First-principles data

## cobalt bismuth sulfide (CoBiS4) (C2/m)
r2SCAN+rVV10 results
ρ: 5.481 g/cc
mean NN distance: 2.344 Å
lattice parameter a: 11.00 Å
lattice parameter b: 3.560 Å
cell length c: 6.243 Å
angle between the a and c axes of the conventional cell: 100.8 degrees

## In2AlBAs4 (Amm2)
r²SCAN results
ρ: 5.118 g/cc
mean NN distance: 2.332 Å
lattice parameter a: 3.989 Å
lattice parameter b: 7.972 Å
cell length c: 11.57 Å

## intermetallic Ta2Nb (P4/nmm)
r²SCAN results
ρ: 13.95 g/cc
mean NN distance: 2.858 Å
lattice parameter a: 3.303 Å
cell length c: 9.926 Å
average distance from the Nb site to its 14 nearest neighbors: 3.049 Å

## BeS (Fm-3m)
r²SCAN results
ρ: 2.741 g/cc
mean NN distance: 2.317 Å
lattice parameter a: 4.634 Å
minimum nearest-neighbour distance for Be: 2.317 Å
observed: BeS (cubic, F-43m): density 2.36 g/cm³ (298 K)

## Ta4WMoAg2 (Amm2)
r²SCAN results
ρ: 14.72 g/cc
mean NN distance: 2.788 Å
lattice parameter a: 3.296 Å
lattice parameter b: 6.489 Å
cell length c: 12.86 Å
average distance from the Ag site to its 8 nearest neighbors: 2.867 Å

## intermetallic BaSrZnAg (F-43m)
r²SCAN results
ρ: 5.196 g/cc
mean NN distance: 3.457 Å
lattice parameter a: 7.984 Å
average distance from the Zn site to its 8 nearest neighbors: 3.457 Å

## BaW2Se6 (C2/m)
HSE results
ρ: 6.316 g/cc
mean NN distance: 2.538 Å
lattice parameter a: 6.199 Å
lattice parameter b: 11.11 Å
cell length c: 7.635 Å
angle between the a and c axes of the conventional cell: 101.8 degrees

## scandium hafnium tin nitride (Sc3HfSn2N2) (P3m1)
r²SCAN results
ρ: 7.138 g/cc
mean NN distance: 2.443 Å
lattice parameter a: 3.288 Å
cell length c: 14.38 Å
average distance from the Hf site to its 3 nearest neighbors: 2.255 Å